Simulation summary

ωB97M-V/SMD//B3LYP-D4 predicts that Si-O bond rupture in the Si(CH2OH)(OH)2-OSiH3 model cluster by HF2⁻(aq), representing a low-k film or a silane monolayer (with 3 extra explicit water molecules and 1 M etchant, via an associative route) (remark: this method missed its lab check) has a largest free energy barrier at 25 °C measured from the reactants or any preceding minimum of 41.1 kJ mol⁻¹, a log10 of the Eyring rate constant per bond (s⁻¹) at 25 °C and 1 M etchant of 5.6 and a log10 of the bimolecular Eyring rate constant per bond (L mol⁻¹ s⁻¹, 25 °C, dilute limit) of 5.6.

LC-ωPBE-D3(BJ)/SMD//B3LYP-D4 predicts that the aqueous WO2(OH)-OWO2OH + HF2⁻ reaction (W–O cleavage, WO3 cluster model) (1 further explicit water, etchant at 1 mol/L, an alternative to the lowest path found, direct path with no adduct) (remark: this method missed its lab check; the metal has fewer neighbors than in many solids, so may react far more easily than its film; the metal may hold too few waters; with so few waters the barrier may be far off; ωB97M-V's barriers on metals are below measured ones; forms with a further bridge, which can be much lower, were left out) has a largest free energy barrier at 25 °C measured from the reactants or any preceding minimum of 12.4 kJ mol⁻¹.

r²SCAN-D4/SMD//B3LYP-D4 predicts that the aqueous cleavage of the Si-N bond of Si(OPO(OH)2)(OH)2-NHSiH3 (a cluster model of nitride in phosphoric acid) by water (helped by NH3) (3 further explicit waters, etchant at 1 mol/L, associative path) (remark: this method missed its lab check; ωB97M-V's Si-N barriers are far below those from measured etch rates) has a largest free energy barrier at 25 °C measured from the reactants or any preceding minimum of 53.9 kJ mol⁻¹ and a log10 of the Eyring rate constant per bond (s⁻¹) at 25 °C and 1 M etchant of 3.4.

r²SCAN-D4/SMD//B3LYP-D4 predicts that Si(CH3)(OH)2–OSiH3 + H3PO4 (aqueous Si–O cleavage, low-k organosilicate cluster model) (with 4 extra explicit water molecules and 1 M etchant, via an associative route) (remark: this method missed its lab check) has a largest free energy barrier at 25 °C measured from the reactants or any preceding minimum of 67.2 kJ mol⁻¹ and a log10 of the Eyring rate constant per bond (s⁻¹) at 25 °C and 1 M etchant of 1.0.

ωB97M-V/SMD//B3LYP-D4 predicts that the aqueous cleavage of the Si-N bond of Si(NH2)2(OH)-NH2 (a cluster model of silicon nitride) by OH⁻ with N(CH3)4⁺ (3 further explicit waters, etchant at 1 mol/L, its parts already together, associative path) (remark: this method missed its lab check; ωB97M-V's Si-N barriers are far below those from measured etch rates) has a largest free energy barrier at 25 °C measured from the reactants or any preceding minimum of 61.0 kJ mol⁻¹ and a log10 of the Eyring rate constant per bond (s⁻¹) at 25 °C and 1 M preassociated etchant of 2.1.

LC-ωPBE-D3(BJ)/SMD//B3LYP-D4 gives the aqueous GeH2(SiH3)-SiH3 + HF2⁻ reaction (Ge–Si cleavage, SiGe cluster model) (direct mechanism with no adduct intermediate, 6 additional explicit waters, etchant concentration 1 mol/L) (remark: this method missed its lab check; ωB97M-V's barriers for Ge and SiGe are far above those from measured etch rates) a largest free energy barrier at 25 °C measured from the reactants or any preceding minimum of 171.1 kJ mol⁻¹ and a log10 of the Eyring rate constant per bond (s⁻¹) at 25 °C and 1 M etchant of -17.2.

ωB97M-V/C-PCM//B3LYP-D4 predicts that the wet-etch reaction in which aqueous F⁻ breaks the Ge-H bond of a Ge(GeH3)(SiH3)2-H cluster modeling SiGe (direct mechanism with no adduct intermediate, 3 additional explicit waters, etchant concentration 1 mol/L) (remark: this method missed its lab check; ωB97M-V's barriers for Ge and SiGe are far above those from measured etch rates) has a largest free energy barrier at 25 °C measured from the reactants or any preceding minimum of 195.4 kJ mol⁻¹ and a log10 of the Eyring rate constant per bond (s⁻¹) at 25 °C and 1 M etchant of -21.4.

PBE0-D3(BJ)/SMD//B3LYP-D4 gives the aqueous cleavage of the Si-O bond of Si(CH3)(OH)2-OSiH3 (a cluster model of a low-k organosilicate) by H2O2 (keeping its O-O bond) (with 3 extra explicit water molecules and 1 M etchant, via an associative route) (remark: this method missed its lab check) a largest free energy barrier at 25 °C measured from the reactants or any preceding minimum of 96.4 kJ mol⁻¹ and a log10 of the Eyring rate constant per bond (s⁻¹) at 25 °C and 1 M etchant of -4.1.

PBE0-D3(BJ)/SMD//B3LYP-D4 predicts that the aqueous cleavage of the Zn-O bond of Zn(OH)(H2O)2-OSn(OH)3 (a cluster model of an oxide of In, Ga, Zn or Sn, such as IGZO or ITO) by HF with H3O⁺ (1 M pre-complexed etchant, +3 explicit H2O, new metal-ligand bond forms first) (remark: this method missed its lab check; the metal has fewer neighbors than in many solids, so may react far more easily than its film; the metal may hold too few waters; ωB97M-V's barriers on metals are below measured ones; forms with a further bridge, which can be much lower, were left out) has a largest free energy barrier at 25 °C measured from the reactants or any preceding minimum of 30.0 kJ mol⁻¹ and a log10 of the Eyring rate constant per bond (s⁻¹) at 25 °C and 1 M preassociated etchant of 7.5.

ωB97M-V/SMD//B3LYP-D4 gives the oxidative attack of HO2⁻ on the Si–Si bond of the Si(SiH3)(OH)2–SiH3 cluster model of Si in water (stepwise oxidation mechanism, 4 additional explicit waters, etchant concentration 1 mol/L) (remark: this method missed its lab check) a largest free energy barrier at 25 °C measured from the reactants or any preceding minimum of 28.2 kJ mol⁻¹ and a log10 of the Eyring rate constant per bond (s⁻¹) at 25 °C and 1 M etchant of 7.8.

ωB97M-V/C-PCM//B3LYP-D4 gives the aqueous cleavage of the Si-N bond of SiH2(NH2)-NHSiH3 (a cluster model of hydrogen-rich nitride or polysilazane) by water (helped by H3PO4) (3 further explicit waters, etchant at 1 mol/L, an alternative to the lowest path found, associative path) (remark: this method missed its lab check; rough, as a constrained structure stands in for a saddle; ωB97M-V's Si-N barriers are far below those from measured etch rates) a largest free energy barrier at 25 °C measured from the reactants or any preceding minimum of 31.1 kJ mol⁻¹.

LC-ωPBE-D3(BJ)/SMD//B3LYP-D4 gives the aqueous oxidation of the Si-H bond of Si(SiH3)(OH)2-H (a cluster model of silicon) by ClO⁻ (3 further explicit waters, etchant at 1 mol/L, multistep oxidation) (remark: this method missed its lab check; only the oxidant's O transfer was searched, and its Cl transfer may be much faster) a largest free energy barrier at 25 °C measured from the reactants or any preceding minimum of 89.3 kJ mol⁻¹ and a log10 of the Eyring rate constant per bond (s⁻¹) at 25 °C and 1 M etchant of -2.8.

LC-ωPBE-D3(BJ)/SMD//B3LYP-D4 gives the aqueous cleavage of the Si-Si bond of SiH2-SiH2 in the ring SiH2(SiH2)5 (a cluster model of amorphous silicon) by HF (with 3 extra explicit water molecules and 1 M etchant, via an associative route) (remark: this method missed its lab check) a largest free energy barrier at 25 °C measured from the reactants or any preceding minimum of 114.5 kJ mol⁻¹ and a log10 of the Eyring rate constant per bond (s⁻¹) at 25 °C and 1 M etchant of -7.3.

PBE0-D3(BJ)/SMD//B3LYP-D4 predicts that the reaction of NH2O⁻ with Ge(GeH3)3-H (a germanium cluster model) in water that breaks the Ge–H bond (3 added explicit waters, c(etchant) = 1 mol/L, associative path instead of the lowest path located) (remark: this method missed its lab check; the vibrations don't confirm a saddle; ωB97M-V's barriers for Ge and SiGe are far above those from measured etch rates) has a largest free energy barrier at 25 °C measured from the reactants or any preceding minimum of 123.3 kJ mol⁻¹.

r²SCAN-D4/SMD//B3LYP-D4 gives the aqueous cleavage of the Al-N bond of AlCl2(H2O)-NHAl(OH)2(H2O) (a cluster model of AlN) by acid hydrolysis with H3O⁺ (3 further explicit waters, etchant at 1 mol/L, hydrolysis) (remark: this method missed its lab check; the metal has fewer neighbors than in many solids, so may react far more easily than its film; the metal may hold too few waters; ωB97M-V's barriers on metals are below measured ones; forms with a further bridge, which can be much lower, were left out) a largest free energy barrier at 25 °C measured from the reactants or any preceding minimum of 45.5 kJ mol⁻¹ and a log10 of the Eyring rate constant per bond (s⁻¹) at 25 °C and 1 M etchant of 4.8.

r²SCAN-D4/SMD//B3LYP-D4 predicts that the aqueous cleavage of the Si-Ge bond of SiH2(OH)-Ge(SiH3)3 (a cluster model of SiGe) by F⁻ (3 further explicit waters, etchant at 1 mol/L, associative path) (remark: this method missed its lab check; ωB97M-V's barriers for Ge and SiGe are far above those from measured etch rates) has a largest free energy barrier at 25 °C measured from the reactants or any preceding minimum of 32.4 kJ mol⁻¹ and a log10 of the Eyring rate constant per bond (s⁻¹) at 25 °C and 1 M etchant of 7.1.

PBE0-D3(BJ)/SMD//B3LYP-D4 predicts that Ge-Si bond oxidation in SiGe (modeled as a Ge(OH)F2-SiH3 cluster) by peracetic acid (PAA) in aqueous solution (stepwise oxidation mechanism, 3 additional explicit waters, etchant concentration 1 mol/L) (remark: this method missed its lab check; B3LYP-D4 and ωB97M-V disagree, so the saddle may be misplaced; ωB97M-V's barriers for Ge and SiGe are far above those from measured etch rates) has a ΔG‡(25 °C, largest rise from reactants or any earlier minimum, incl. off-path) of 38.4 kJ mol⁻¹ and a log10 of the Eyring rate constant per bond (s⁻¹) at 25 °C and 1 M etchant of 6.1.

PBE0-D3(BJ)/SMD//B3LYP-D4 gives the oxidation of SiH(SiH3)(OH)-SiH3 (a cluster analogue of silicon) at its Si-Si linkage by H2O2 plus NH3 in aqueous media (+3 explicit H2O, [preassociated etchant] = 1 M, stepwise oxidation) (remark: this method missed its lab check) a largest free energy barrier at 25 °C measured from the reactants or any preceding minimum of 42.9 kJ mol⁻¹ and a log10 of the Eyring rate constant per bond (s⁻¹) at 25 °C and 1 M preassociated etchant of 5.3.

r²SCAN-D4/SMD//B3LYP-D4 predicts that the aqueous cleavage of the Si-Br bond of Si(SiH3)3-Br (a cluster model of silicon after a halogen's etch) by OH⁻ (3 further explicit waters, etchant at 1 mol/L, direct path with no adduct) (remark: this method missed its lab check; rough, as its top isn't a saddle) has a largest free energy barrier at 25 °C measured from the reactants or any preceding minimum of 31.8 kJ mol⁻¹ and a log10 of the Eyring rate constant per bond (s⁻¹) at 25 °C and 1 M etchant of 7.2.

LC-ωPBE-D3(BJ)/SMD//B3LYP-D4 predicts that the Ge–H cleavage reaction of GeH3-H with NH2O⁻ in water (1 M etchant, 3 more waters treated explicitly, direct channel with no intermediate adduct, distinct from the lowest-lying path found) (remark: this method missed its lab check; ωB97M-V's barriers for Ge and SiGe are far above those from measured etch rates) has a largest free energy barrier at 25 °C measured from the reactants or any preceding minimum of 134.5 kJ mol⁻¹.

ωB97M-V/C-PCM//B3LYP-D4 predicts that the splitting of the Si–O linkage of Si(OH)3-OSi(NH2)3 (a molecular model of silicon oxynitride) by a molecule of HF in aqueous media (with 3 extra explicit water molecules and 1 M etchant, via an associative route) (remark: this method missed its lab check) has a largest free energy barrier at 25 °C measured from the reactants or any preceding minimum of 42.6 kJ mol⁻¹ and a log10 of the Eyring rate constant per bond (s⁻¹) at 25 °C and 1 M etchant of 5.3.

ωB97M-V/C-PCM//B3LYP-D4 predicts that the aqueous cleavage of the Si-O bond of Si(OPO(OH)2)(OSiH3)2-OSiH3 (a cluster model of SiO2) by H3PO4 (with 3 extra explicit water molecules and 1 M etchant, via an associative route) (remark: this method missed its lab check) has a largest free energy barrier at 25 °C measured from the reactants or any preceding minimum of 46.6 kJ mol⁻¹ and a log10 of the Eyring rate constant per bond (s⁻¹) at 25 °C and 1 M etchant of 4.6.

ωB97M-V/C-PCM//B3LYP-D4 predicts that the breaking of the silicon–germanium bond of SiH3-GeH3, a cluster mimicking SiGe, by the F⁻ anion with the NH4⁺ cation in water (3 extra explicit H2O, [preassociated etchant] = 1 M, associative mechanism) (remark: this method missed its lab check; ωB97M-V's barriers for Ge and SiGe are far above those from measured etch rates) has a largest free energy barrier at 25 °C measured from the reactants or any preceding minimum of 66.7 kJ mol⁻¹ and a log10 of the Eyring rate constant per bond (s⁻¹) at 25 °C and 1 M preassociated etchant of 1.1.

PBE0-D3(BJ)/SMD//B3LYP-D4 predicts that the aqueous Si(OH)3-OSi(OH)2F + HF2⁻ reaction (Si–O cleavage, SiO2 cluster model) (with 3 extra explicit water molecules and 1 M etchant, via an associative route) (remark: this method missed its lab check) has a largest free energy barrier at 25 °C measured from the reactants or any preceding minimum of 55.5 kJ mol⁻¹ and a log10 of the Eyring rate constant per bond (s⁻¹) at 25 °C and 1 M etchant of 3.1.

ωB97M-V/SMD//B3LYP-D4 predicts that the aqueous-phase attack of the HF2⁻ ion that cleaves the Si–N bond of Si(OH)3-NH2 (a cluster representing silicon nitride) (without additional explicit water molecules, etchant 1 mol L⁻¹, associative route) (remark: this method missed its lab check; with so few waters the barrier may be far off; ωB97M-V's Si-N barriers are far below those from measured etch rates) has a largest free energy barrier at 25 °C measured from the reactants or any preceding minimum of 48.3 kJ mol⁻¹, a log10 of the Eyring rate constant per bond (s⁻¹) at 25 °C and 1 M etchant of 4.3 and a log10 of the bimolecular Eyring rate constant per bond (L mol⁻¹ s⁻¹, 25 °C, dilute limit) of 4.9.

ωB97M-V/C-PCM//B3LYP-D4 predicts that Si–N bond cleavage by F⁻ in the silicon nitride cluster model SiF3-NHSiH3 in aqueous solution (6 added explicit waters, c(etchant) = 1 mol/L, associative path instead of the lowest path located) (remark: this method missed its lab check; ωB97M-V's Si-N barriers are far below those from measured etch rates) has a largest free energy barrier at 25 °C measured from the reactants or any preceding minimum of 27.9 kJ mol⁻¹.

ωB97M-V/SMD//B3LYP-D4 gives the aqueous-phase attack of the OH⁻ ion that cleaves the Si–N bond of Si(OH)3-NHSi(NH2)3 (a cluster representing silicon nitride) (with 3 extra explicit water molecules and 1 M etchant, via an associative route) (remark: this method missed its lab check; ωB97M-V's Si-N barriers are far below those from measured etch rates) a largest free energy barrier at 25 °C measured from the reactants or any preceding minimum of 54.9 kJ mol⁻¹, a log10 of the Eyring rate constant per bond (s⁻¹) at 25 °C and 1 M etchant of 3.2 and a log10 of the bimolecular Eyring rate constant per bond (L mol⁻¹ s⁻¹, 25 °C, dilute limit) of 3.2.

ωB97M-V/C-PCM//B3LYP-D4 gives Si–Si bond scission in SiH2(OH)-SiH3 (Si cluster model) by aqueous F⁻ in the presence of NH4⁺ (associative alternative to the most favorable pathway found, 1 M etchant as a preformed complex, 3 added explicit waters) (remark: this method missed its lab check) a largest free energy barrier at 25 °C measured from the reactants or any preceding minimum of 57.1 kJ mol⁻¹.

PBE0-D3(BJ)/SMD//B3LYP-D4 gives the NH3-facilitated splitting of the Si–N linkage of Si(NH2)2F-N(SiH3)2 (a molecular model of silicon nitride) by water in aqueous media (with 3 extra explicit water molecules and 1 M etchant, via an associative route) (remark: this method missed its lab check; probably overstates the barrier, as another protonated group would leave first; ωB97M-V's Si-N barriers are far below those from measured etch rates) a largest free energy barrier at 25 °C measured from the reactants or any preceding minimum of 71.5 kJ mol⁻¹ and a log10 of the Eyring rate constant per bond (s⁻¹) at 25 °C and 1 M etchant of 0.3.

ωB97M-V/C-PCM//B3LYP-D4 gives cleavage of the Ge-Ge linkage in the Ge cluster model Ge(GeH3)2(OH)-GeH3 by aqueous HF together with H3O⁺ (3 extra explicit H2O, [preassociated etchant] = 1 M, associative mechanism) (remark: this method missed its lab check; ωB97M-V's barriers for Ge and SiGe are far above those from measured etch rates) a largest free energy barrier at 25 °C measured from the reactants or any preceding minimum of 169.9 kJ mol⁻¹ and a log10 of the Eyring rate constant per bond (s⁻¹) at 25 °C and 1 M preassociated etchant of -17.0.

r²SCAN-D4/SMD//B3LYP-D4 predicts that the aqueous cleavage of the B-O bond of B(OH)F-OSi(OH)3 (a cluster model of borosilicate glass) by HO2⁻ (keeping its O-O bond) (3 added explicit waters, c(etchant) = 1 mol/L, associative path instead of the lowest path located) (remark: this method missed its lab check) has a largest free energy barrier at 25 °C measured from the reactants or any preceding minimum of 80.2 kJ mol⁻¹.

ωB97M-V/SMD//B3LYP-D4 gives Ge–Si bond cleavage in GeH2(SiH3)-SiH3 (a cluster model of SiGe) by F⁻ in aqueous solution (1 M etchant, 2 more waters treated explicitly, direct channel with no intermediate adduct, distinct from the lowest-lying path found) (remark: this method missed its lab check; ωB97M-V's barriers for Ge and SiGe are far above those from measured etch rates) a largest free energy barrier at 25 °C measured from the reactants or any preceding minimum of 154.7 kJ mol⁻¹.